enargite Cu3AsS4, Ga_Cu center (site 1 of 2), 1 in 12; r²SCAN+rVV10 (remark: doubtful: it includes the strain energy of another functional's geometry); substitution energy -0.06 eV